DFT results

At the PET-MAD-S 1.6+D3(BJ) (machine-learned potential) level, In3P2Sb (Cm) shows a bulk modulus of 57 GPa.

According to GGA-PBEsol, SnPbHf2O6 (R3m) has a bulk modulus of 134 GPa.

According to GAM, Cs2Ge2O3 (R-3m) has a bulk modulus of 23 GPa.

At the GGA-PBEsol level, MnPt5 (P4/mmm) (remark: not the ground state) shows a bulk modulus of 244 GPa.

At the GGA-PBEsol level, Ir2Co4AlGa5 (I4/mmm) shows a bulk modulus of 213 GPa.

At the r²SCAN level, BaCaSb (P4/nmm) shows a bulk modulus of 30 GPa.

At the r²SCAN level, RhIn2 (I4/mcm) (remark: doubtful) shows a bulk modulus of 108 GPa.

At the PET-OMat-S (machine-learned potential) level, TiIr2 (Cmmm) shows a bulk modulus of 255 GPa.

According to SevenNet-0 (machine-learned potential), Mg2SiTeSe3 (Cm) has a bulk modulus of 26 GPa.

At the GGA-PBEsol level, Sr2PtAu (P4/mmm) shows a bulk modulus of 53 GPa.

According to GGA-PBEsol, BaZnAgGe2 (I-4m2) has a bulk modulus of 64 GPa.

At the GGA-PBEsol level, NbV3Au2 (P-1) shows a bulk modulus of 189 GPa.

According to SevenNet-0 (machine-learned potential), AgGa2BiTe2 (I-4m2) has a bulk modulus of 36 GPa.

At the PET-OMAD-S (machine-learned potential) level, PbSi5C6 (Pmm2) shows a bulk modulus of 192 GPa.

According to PET-OMat-S (machine-learned potential), ScInN2 (P3m1) has a bulk modulus of 128 GPa.

According to GGA-PBEsol, In2LuAlS6 (R3) has a bulk modulus of 85 GPa.

At the GGA-PBEsol level, VTiWSi6 (P2) shows a bulk modulus of 191 GPa.

At the PET-MAD-S 1.6 (machine-learned potential) level, YScAs (P4/nmm) shows a bulk modulus of 77 GPa.

According to GGA-PBEsol, Zn4S2SeTe (I-4) has a bulk modulus of 67 GPa.

At the GGA-PBEsol level, BaMgLa2O5 (Immm) shows a bulk modulus of 116 GPa.

According to GGA-PBEsol, AuIn2Ga (R3m) has a bulk modulus of 59 GPa.

According to PET-OMat-S (machine-learned potential), Mg4ZnGa (I422) has a bulk modulus of 48 GPa.

According to GGA-PBEsol, LiIrSe2 (R-3m) has a bulk modulus of 61 GPa.

At the LDA+SOC level, Fr2KH3 (I4/mmm) shows a bulk modulus of 13 GPa.

According to GGA-PBEsol, SrCo2GeP (I4mm) has a bulk modulus of 80 GPa.

At the PET-MAD-S 1.6+D3(BJ) (machine-learned potential) level, Bi4Sb2S3 (P-3m1) shows a bulk modulus of 49 GPa.

At the GGA-PBEsol level, Mo2IrNi (P4/mmm) shows a bulk modulus of 300 GPa.

At the PET-OMat-S (machine-learned potential) level, LiCu2VSe3S (Cm) shows a bulk modulus of 22 GPa.

At the PET-MAD-S 1.6 (machine-learned potential) level, RaBaSrSe3 (C2/m) shows a bulk modulus of 38 GPa.

According to HSE, ZrHfNbN3 (P3m1) has a bulk modulus of 295 GPa.

According to MACE-MPA-0+D3(BJ) (machine-learned potential), AlAsGeSe (P3m1) has a bulk modulus of 33 GPa.

At the PET-MAD-S 1.6 (machine-learned potential) level, LaAgN (P4/nmm) shows a bulk modulus of 90 GPa.